Computed values

Cu_Si substitution at the coincidence-site-lattice interface between tetragonal MoSi2(110) and bcc Ta(110), most stable site, one solute atom per 1.06 nm², matched at 3:7 surface cells, rotated by 24.7°, Ta strained by 1.4% and -3.1% / DFT-r2SCAN (remark: an idealized interface, with no sites tried inside the Ta) / shortest Cu-Si distance from the solute: 2.45 Å / shortest Cu-Mo distance from the solute: 2.61 Å / shortest Cu-Ta distance from the solute: 2.63 Å / QTAIM charge of the Cu solute: -0.31 e / V_Vor(Cu solute): 13.8 Å3
Cu substituting for Ni at the Σ5 (310)[001] symmetric tilt grain boundary in fluorite NiSi2, most stable site, one solute atom per 0.92 nm² / DFT-r2SCAN / shortest Cu-Si distance from the solute: 2.31 Å / shortest Cu-Ni distance from the solute: 2.41 Å / QTAIM charge of the Cu solute: -0.06 e / V_Vor(Cu solute): 14.4 Å3